{"compound": "SnSi2Ge3", "space_group": "P3m1", "system": "V substituting for Sn, 1 in 4", "method": "DFT (r2SCAN)", "remark": "doubtful: it includes the strain energy of another functional's geometry", "substitution energy E_sub [eV]": 1.15}
{"compound": "ScCuSTe", "space_group": "Pmm2, no. 25", "system": "Ti(Sc) center, 1 out of 8", "method": "DFT (r2SCAN)", "substitution energy E_sub [eV]": 1.47}